Task: estimate the LAK result for tetragonal RuPt₂Au (P4/mmm).
Answer: N(E) within ~0.2 eV of EF 1.072 states/eV per atom and average electron speed at the Fermi level 3.510 10⁵ m/s

Q: What does PBEsol give for tetragonal InGaAsSb (P4mm) (+1.5% biaxial strain in the (001) plane, other dimensions held)?
A: The N(E) within ~0.2 eV of EF is 0.373 states/eV per atom, the average electron speed at the Fermi level is 8.032 10⁵ m/s, the free-carrier plasma energy averaged over all directions is 5.456 eV, the ωp (basal plane) is 6.478 eV, the c-axis Drude plasma frequency is 2.317 eV and the orientation-averaged ρλ product is 15.16 10⁻¹⁶ Ω m².

Q: What does LDA give for tetragonal LuCoPO (P4/nmm) (+1.5% biaxial strain in the (001) plane)?
A: The N(E) within ~0.2 eV of EF is 0.408 states/eV per atom, the spin polarisation of the electronic states near the Fermi level is -9.74 % and the highest spin magnetic moment among all atomic sites is 0.397 Bohr magnetons.

Task: estimate the r2SCAN result for hexagonal NbZn₂ (P6/mmm).
Answer: N(E) within ~0.2 eV of EF 0.321 states/eV per atom, average electron speed at the Fermi level 4.281 10⁵ m/s, free-carrier plasma energy averaged over all directions 3.372 eV, ωp (basal plane) 2.017 eV, c-axis Drude plasma frequency 5.096 eV and orientation-averaged ρλ product 21.11 10⁻¹⁶ Ω m²